Relaxed structures from a DFT study of Si on Al's site at the As core of the 30° Shockley partial in AlAs (F-43m)

They can include metastable forms and reference structures, such as a clean host or a free molecule. Learned potentials proposed many of the starting structures, and made any amorphous part.

The defect in the dipole's cell (Al287As288Si, charge +1), relaxed in r2SCAN:
576
Lattice="21.4726 -19.6914 0.9582 20.3661 19.6914 -0.876 0 0 16.0645" pbc="T T T"
As 12.513 9.419 -0.377
Al 14.851 10.231 -0.254
Al 28.77 10.22 -0.313
As 17.22 6.146 -0.205
As 24.185 6.129 -0.177
Al 26.498 6.937 -0.232
Al 19.546 6.955 -0.173
As 19.52 9.417 -0.187
As 26.464 9.398 -0.235
Al 21.842 10.228 -0.182
As 14.879 12.694 -0.228
Al 17.211 13.511 -0.153
Al 24.173 13.476 -0.18
Al 24.257 3.67 -0.12
As 21.848 12.7 -0.146
As 17.281 15.971 -0.064
As 24.231 15.981 -0.105
Al 15.244 0.421 0.037
Al 22.069 0.397 0.027
Al 19.608 16.811 -0.042
As 12.995 -0.457 0.124
Al 26.909 -2.863 0.222
Al 13.029 -2.919 0.278
As 29.343 -6.953 0.383
As 31.693 -3.597 0.37
Al 10.755 -6.317 0.466
Al 31.671 -6.081 0.473
As 10.789 -3.903 0.469
As 8.409 -7.022 0.595
Si 6.106 -2.908 0.719
Al 34.047 -2.818 0.827
As 6.141 -0.496 0.837
Al 3.886 0.417 0.954
As 41.277 -0.42 1.065
Al 38.973 0.414 1.13
As 34.211 -0.374 1.226
As 4.252 2.855 1.204
Al 6.599 3.687 1.277
As 6.655 6.144 1.374
Al 34.544 3.75 1.477
As 34.584 6.2 1.513
As 32.236 3.023 1.635
Al 9.001 6.936 1.554
Al 11.347 10.268 1.609
As 11.443 2.823 1.665
As 13.708 6.142 1.708
Al 29.954 7.004 1.659
As 29.938 9.455 1.679
As 9.604 -0.601 1.75
Al 13.77 3.686 1.784
Al 27.724 3.678 1.827
As 20.707 6.133 1.842
As 27.662 6.141 1.77
Al 23.024 6.943 1.831
Al 16.042 6.958 1.789
As 16.025 9.417 1.766
As 22.991 9.404 1.822
Al 18.353 10.23 1.82
Al 25.306 10.202 1.782
As 25.295 12.668 1.821
As 30.08 -0.43 1.918
As 18.458 2.862 1.891
As 25.42 2.857 1.893
Al 20.778 3.675 1.902
As 18.37 12.692 1.855
Al 20.691 13.508 1.875
As 20.761 15.97 1.947
As 23.255 -0.423 2.037
Al 25.562 0.399 2.003
Al 23.07 16.824 1.96
As 16.305 -0.414 2.1
Al 11.801 0.416 2.056
Al 18.611 0.409 2.053
As 18.759 -16.816 2.209
Al 21.071 -15.983 2.17
As 21.142 -13.525 2.247
As 21.078 -3.693 2.18
Al 16.44 -2.871 2.21
Al 23.397 -2.877 2.182
Al 16.525 -12.69 2.308
Al 23.465 -12.708 2.256
As 16.53 -10.234 2.333
As 23.492 -10.248 2.283
Al 18.844 -9.421 2.286
Al 25.819 -9.432 2.325
As 18.822 -6.964 2.268
As 25.812 -6.972 2.296
Al 21.14 -6.149 2.25
As 14.138 -3.706 2.308
As 28.099 -3.69 2.271
Al 30.422 -2.831 2.306
Al 32.211 0.67 2.303
Al 14.185 -6.167 2.351
Al 28.141 -6.148 2.366
Al 9.583 -2.996 2.374
As 30.497 -10.278 2.468
Al 11.896 -9.456 2.466
As 11.882 -7.005 2.499
As 32.841 -6.945 2.513
Al 7.229 -6.23 2.595
As 7.235 -3.736 2.622
Al 35.185 -6.157 2.728
As 35.243 -3.696 2.815
Al 7.514 0.4 2.753
Al 37.595 -2.884 2.91
As 2.837 -0.415 2.985
Al 0.536 0.427 3.034
As 37.818 -0.429 3.115
Al 35.514 0.375 3.216
As 7.817 2.814 3.264
As 35.664 2.858 3.445
Al 33.431 6.995 3.542
Al 10.193 3.593 3.608
As 10.181 6.075 3.592
As 12.514 9.418 3.64
Al 31.142 3.824 3.676
As 31.101 6.259 3.664
Al 12.513 6.943 3.694
Al 28.774 10.252 3.695
As 14.944 2.858 3.832
As 28.887 2.858 3.824
As 17.211 6.134 3.812
As 24.191 6.135 3.837
Al 19.539 6.947 3.844
Al 26.502 6.953 3.781
As 19.514 9.407 3.829
As 26.47 9.414 3.781
Al 14.849 10.236 3.763
Al 21.835 10.22 3.836
As 14.871 12.701 3.79
Al 24.156 13.499 3.848
As 21.948 2.857 3.919
Al 17.279 3.676 3.881
Al 24.257 3.674 3.893
As 21.844 12.685 3.871
Al 17.204 13.512 3.866
As 24.214 15.966 3.923
As 26.688 -0.423 4.045
Al 22.095 0.401 4.034
Al 28.992 0.379 3.963
As 17.269 15.972 3.957
Al 19.598 16.807 3.975
As 19.794 -0.42 4.053
Al 15.088 0.411 4.076
As 22.224 -16.809 4.17
Al 17.598 -15.993 4.232
Al 24.556 -15.991 4.177
As 17.605 -3.696 4.214
As 24.575 -3.698 4.213
Al 19.914 -2.875 4.18
Al 26.898 -2.87 4.246
As 12.745 -0.426 4.191
As 17.667 -13.528 4.301
As 24.63 -13.532 4.262
Al 19.98 -12.705 4.263
Al 26.96 -12.708 4.33
As 20 -10.244 4.292
As 26.997 -10.245 4.346
Al 22.321 -9.428 4.287
As 15.353 -6.974 4.344
As 22.306 -6.969 4.267
Al 17.663 -6.152 4.279
Al 24.631 -6.155 4.29
Al 12.947 -2.88 4.294
As 13.068 -10.252 4.444
Al 15.375 -9.429 4.353
As 29.347 -6.948 4.398
As 31.708 -3.588 4.381
Al 29.332 -9.423 4.451
Al 10.69 -6.149 4.486
Al 31.677 -6.077 4.487
As 10.621 -3.655 4.493
As 8.386 -6.972 4.602
Al 6.146 -2.878 4.732
Al 34.085 -2.849 4.829
As 6.432 -0.427 4.82
Al 32.281 0.669 4.892
Al 4.09 0.427 4.953
As 41.213 -0.422 5.096
Al 38.913 0.415 5.166
As 4.268 2.876 5.218
As 34.422 -0.441 5.26
Al 6.615 3.679 5.274
As 6.665 6.141 5.376
Al 34.567 3.755 5.478
As 34.592 6.205 5.532
Al 9.006 6.94 5.564
Al 11.348 10.271 5.624
As 11.398 2.793 5.707
As 32.279 3.002 5.656
As 13.695 6.123 5.729
Al 29.945 7.021 5.686
As 29.93 9.471 5.694
Al 13.744 3.659 5.81
Al 27.714 3.683 5.816
As 27.657 6.147 5.782
Al 16.032 6.946 5.805
Al 23.026 6.941 5.846
As 16.019 9.408 5.78
As 22.99 9.4 5.839
Al 18.348 10.223 5.835
Al 25.303 10.206 5.8
As 25.292 12.665 5.839
As 18.463 2.86 5.904
As 25.411 2.858 5.905
Al 20.781 3.674 5.917
As 20.708 6.131 5.857
As 18.366 12.685 5.868
Al 20.686 13.507 5.887
Al 23.057 16.814 5.946
As 30.277 -0.363 5.961
Al 18.624 0.407 6.036
Al 25.529 0.399 6.034
As 20.746 15.969 5.965
As 16.324 -0.421 6.053
As 23.231 -0.426 6.065
As 18.746 -16.815 6.225
Al 21.062 -15.982 6.188
As 21.074 -3.694 6.203
Al 16.432 -2.877 6.206
Al 23.392 -2.879 6.202
As 21.139 -13.523 6.263
Al 16.531 -12.686 6.325
Al 23.461 -12.702 6.269
As 23.493 -10.242 6.296
Al 18.845 -9.42 6.306
Al 25.822 -9.424 6.343
As 18.819 -6.963 6.291
As 25.821 -6.962 6.312
Al 14.183 -6.17 6.35
Al 21.138 -6.151 6.27
As 14.128 -3.712 6.281
As 28.125 -3.668 6.283
Al 30.453 -2.794 6.318
Al 11.661 0.397 6.273
As 16.531 -10.23 6.356
Al 11.891 -9.454 6.448
As 11.877 -7.004 6.443
Al 28.152 -6.132 6.381
As 30.499 -10.276 6.481
As 32.839 -6.943 6.529
Al 7.228 -6.217 6.644
Al 9.533 -3.004 6.636
As 7.228 -3.769 6.713
Al 35.181 -6.155 6.754
As 35.232 -3.694 6.856
Al 37.583 -2.876 6.936
As 2.869 -0.413 6.921
Al 0.568 0.425 7.002
Al 7.373 0.449 6.967
As 37.768 -0.419 7.174
As 9.542 -0.601 7.255
Al 35.465 0.435 7.304
As 7.782 2.865 7.305
As 35.664 2.894 7.473
Al 10.17 3.618 7.637
As 10.175 6.093 7.61
Al 33.423 7.006 7.556
Al 31.119 3.764 7.667
As 31.107 6.22 7.669
Al 12.51 6.949 7.71
As 12.514 9.422 7.655
Al 28.765 10.237 7.72
As 14.966 2.861 7.844
As 28.854 2.885 7.83
As 17.217 6.142 7.827
Al 26.497 6.941 7.8
As 19.513 9.408 7.845
As 26.464 9.4 7.797
Al 14.851 10.232 7.778
As 14.878 12.695 7.804
Al 29.028 0.433 7.913
As 21.945 2.853 7.938
Al 17.288 3.688 7.893
Al 24.257 3.67 7.912
As 24.185 6.129 7.856
Al 19.542 6.95 7.859
Al 21.832 10.219 7.85
As 21.833 12.68 7.886
Al 17.209 13.511 7.879
Al 24.142 13.495 7.856
As 24.172 15.956 7.933
As 26.727 -0.413 8.032
As 17.276 15.97 7.969
Al 19.604 16.808 7.991
As 19.757 -0.418 8.077
Al 15.241 0.419 8.069
Al 22.068 0.397 8.059
As 22.228 -16.809 8.179
Al 24.556 -15.978 8.187
As 17.581 -3.69 8.23
As 24.584 -3.692 8.226
Al 19.897 -2.873 8.196
As 12.994 -0.458 8.157
Al 17.606 -15.986 8.255
As 17.671 -13.523 8.32
As 24.63 -13.522 8.273
Al 19.984 -12.702 8.281
Al 26.966 -12.716 8.339
As 20.005 -10.242 8.308
Al 22.325 -9.426 8.303
As 22.312 -6.967 8.282
Al 24.637 -6.151 8.305
Al 17.648 -6.148 8.296
Al 13.012 -2.921 8.313
Al 26.909 -2.863 8.255
As 26.998 -10.25 8.36
Al 15.361 -9.423 8.37
As 15.333 -6.964 8.362
As 29.344 -6.951 8.415
As 31.696 -3.597 8.402
As 13.044 -10.227 8.459
Al 29.332 -9.426 8.466
Al 10.741 -6.307 8.499
Al 31.673 -6.08 8.505
As 10.771 -3.894 8.505
As 8.397 -7.008 8.628
Al 6.098 -2.895 8.747
Al 34.051 -2.818 8.859
As 6.148 -0.424 8.882
Al 3.909 0.452 8.989
As 41.279 -0.421 9.097
Al 38.977 0.413 9.162
As 4.237 2.891 9.239
As 34.212 -0.374 9.258
Al 6.595 3.694 9.306
As 6.656 6.151 9.406
Al 34.544 3.75 9.508
As 34.584 6.201 9.544
Al 9.002 6.941 9.586
Al 11.348 10.27 9.641
As 11.442 2.824 9.696
As 32.236 3.023 9.665
As 13.708 6.142 9.74
Al 29.951 7.013 9.692
As 29.932 9.465 9.714
As 9.6 -0.609 9.787
Al 13.767 3.685 9.816
As 27.662 6.143 9.801
Al 16.041 6.957 9.822
As 16.023 9.416 9.799
Al 25.304 10.211 9.812
As 25.297 12.671 9.844
As 18.457 2.861 9.923
As 25.42 2.857 9.925
Al 20.777 3.674 9.934
Al 27.724 3.679 9.859
As 20.706 6.132 9.874
Al 23.024 6.942 9.864
As 22.991 9.402 9.853
Al 18.35 10.228 9.852
As 18.364 12.689 9.888
Al 20.684 13.508 9.903
As 30.08 -0.43 9.95
Al 25.562 0.399 10.035
As 20.74 15.969 9.991
Al 23.051 16.808 9.959
As 16.304 -0.415 10.132
As 23.254 -0.423 10.069
Al 11.791 0.412 10.083
Al 18.61 0.408 10.085
As 18.759 -16.816 10.241
Al 21.07 -15.983 10.202
As 21.078 -3.693 10.21
Al 16.434 -2.871 10.243
Al 23.397 -2.878 10.214
As 21.143 -13.525 10.279
Al 16.526 -12.689 10.34
Al 23.465 -12.704 10.287
As 23.492 -10.245 10.315
Al 18.844 -9.421 10.318
As 18.821 -6.964 10.299
As 25.813 -6.972 10.328
Al 21.14 -6.15 10.282
As 14.129 -3.704 10.344
As 28.099 -3.69 10.303
Al 30.423 -2.831 10.338
Al 32.212 0.67 10.333
As 16.53 -10.233 10.364
Al 25.82 -9.432 10.358
Al 14.179 -6.164 10.385
Al 28.141 -6.147 10.398
Al 9.56 -3.007 10.431
As 30.498 -10.274 10.5
Al 11.891 -9.45 10.499
As 11.874 -6.998 10.533
As 32.842 -6.943 10.546
Al 7.233 -6.204 10.647
As 7.25 -3.751 10.717
Al 35.186 -6.156 10.761
As 35.245 -3.696 10.849
Al 7.508 0.426 10.757
Al 37.598 -2.884 10.945
As 2.84 -0.421 11.004
As 37.819 -0.43 11.147
Al 0.546 0.425 11.064
Al 35.515 0.375 11.247
As 7.82 2.828 11.299
As 35.665 2.857 11.477
Al 10.191 3.6 11.636
As 10.184 6.08 11.623
Al 33.431 6.995 11.573
Al 31.142 3.823 11.707
As 31.101 6.259 11.694
Al 12.514 6.946 11.726
As 12.515 9.42 11.673
Al 28.773 10.253 11.739
As 17.212 6.134 11.844
Al 26.503 6.952 11.813
As 26.471 9.414 11.81
Al 14.85 10.237 11.796
As 14.872 12.702 11.824
As 14.943 2.859 11.864
As 28.887 2.858 11.856
Al 17.278 3.676 11.914
Al 24.257 3.674 11.925
As 24.191 6.135 11.87
Al 19.539 6.947 11.876
As 19.514 9.407 11.861
Al 21.835 10.22 11.864
As 21.844 12.685 11.899
Al 17.204 13.513 11.899
Al 24.156 13.499 11.861
As 24.213 15.967 11.937
Al 28.992 0.379 11.995
As 21.948 2.857 11.951
As 17.269 15.973 11.998
Al 19.599 16.806 12.016
As 19.794 -0.42 12.085
As 26.688 -0.423 12.077
Al 15.089 0.412 12.107
Al 22.095 0.401 12.066
As 22.221 -16.808 12.204
Al 24.547 -15.975 12.209
As 17.606 -3.696 12.244
As 24.575 -3.699 12.244
Al 19.915 -2.875 12.211
As 12.748 -0.426 12.219
Al 17.599 -15.993 12.263
As 17.668 -13.528 12.333
As 24.627 -13.52 12.299
Al 19.981 -12.705 12.295
As 20 -10.244 12.323
Al 22.322 -9.428 12.32
As 22.306 -6.969 12.299
Al 17.663 -6.153 12.31
Al 24.632 -6.156 12.323
Al 12.95 -2.879 12.339
Al 26.898 -2.87 12.278
Al 26.961 -12.708 12.364
As 26.998 -10.244 12.38
Al 15.375 -9.429 12.384
As 15.353 -6.974 12.374
As 29.347 -6.947 12.431
As 31.708 -3.588 12.414
As 13.069 -10.252 12.473
Al 29.332 -9.422 12.484
Al 10.688 -6.146 12.527
Al 31.677 -6.076 12.52
As 10.625 -3.652 12.545
As 8.385 -6.97 12.653
Al 6.146 -2.877 12.755
As 6.43 -0.425 12.836
Al 34.086 -2.849 12.862
Al 32.282 0.668 12.923
Al 4.088 0.428 12.965
As 41.212 -0.422 13.126
Al 38.913 0.415 13.198
As 4.264 2.875 13.242
As 34.422 -0.441 13.292
Al 6.612 3.674 13.306
As 6.666 6.136 13.413
Al 34.567 3.754 13.509
As 34.592 6.204 13.563
Al 9.006 6.938 13.596
As 11.396 2.796 13.737
As 32.279 3.001 13.687
Al 29.948 7.013 13.718
As 29.936 9.461 13.727
Al 11.348 10.27 13.656
Al 13.745 3.661 13.842
Al 27.714 3.682 13.848
As 13.696 6.125 13.761
As 27.658 6.145 13.814
Al 16.033 6.948 13.838
As 16.021 9.41 13.812
Al 25.305 10.196 13.829
As 18.463 2.862 13.936
As 25.412 2.857 13.938
Al 20.782 3.675 13.949
As 20.709 6.132 13.889
Al 23.026 6.941 13.878
As 22.99 9.401 13.869
Al 18.351 10.226 13.866
As 18.372 12.688 13.901
As 25.288 12.659 13.859
Al 20.692 13.508 13.913
Al 23.076 16.828 13.944
As 30.277 -0.363 13.993
As 20.768 15.971 14.008
As 16.326 -0.42 14.085
As 23.231 -0.426 14.097
Al 18.625 0.408 14.068
Al 25.529 0.399 14.066
Al 21.061 -15.982 14.22
As 21.075 -3.694 14.234
Al 16.442 -2.876 14.239
Al 23.393 -2.879 14.234
As 18.745 -16.815 14.259
As 21.138 -13.523 14.297
Al 23.461 -12.702 14.308
As 23.493 -10.243 14.332
Al 18.846 -9.42 14.337
As 18.821 -6.963 14.322
As 25.821 -6.962 14.345
Al 21.138 -6.151 14.302
As 14.141 -3.715 14.315
As 28.124 -3.668 14.315
Al 11.674 0.403 14.297
Al 16.532 -12.687 14.356
As 16.532 -10.231 14.386
Al 25.822 -9.424 14.376
Al 14.189 -6.173 14.382
Al 28.152 -6.132 14.414
Al 30.452 -2.794 14.35
As 30.498 -10.278 14.514
Al 11.896 -9.46 14.481
As 11.884 -7.01 14.474
As 32.839 -6.943 14.563
Al 7.22 -6.236 14.697
Al 9.546 -2.994 14.688
Al 35.181 -6.155 14.787
As 7.199 -3.748 14.807
As 35.23 -3.694 14.89
As 2.863 -0.407 14.939
Al 37.58 -2.876 14.971
Al 0.557 0.428 15.033
Al 7.375 0.42 14.968
As 37.767 -0.418 15.207
As 9.551 -0.596 15.287
Al 35.464 0.436 15.337
As 7.771 2.836 15.344
As 35.664 2.894 15.506
As 10.17 6.083 15.642
Al 33.426 7.002 15.587
Al 10.166 3.606 15.671
Al 31.12 3.76 15.698
As 31.11 6.213 15.701
Al 12.507 6.944 15.742
Al 29.028 0.433 15.945
As 14.968 2.863 15.876
As 28.854 2.884 15.862
Al 17.291 3.69 15.925
As 21.945 2.854 15.97
As 19.758 -0.417 16.11
As 26.727 -0.413 16.064
As 22.229 -16.809 16.212
Al 24.562 -15.992 16.218
Al 19.901 -2.872 16.229
Al 17.605 -15.986 16.287
As 24.632 -13.533 16.31
Al 19.983 -12.702 16.314
As 20.004 -10.242 16.34
Al 22.325 -9.426 16.337
As 22.312 -6.967 16.315
Al 24.636 -6.15 16.338
Al 17.653 -6.148 16.328
As 17.588 -3.69 16.263
As 24.584 -3.692 16.258
As 17.67 -13.523 16.352
Al 26.965 -12.719 16.372
As 26.997 -10.253 16.393
Al 15.365 -9.425 16.402
As 15.338 -6.967 16.394
As 13.049 -10.231 16.491
Al 29.331 -9.428 16.499
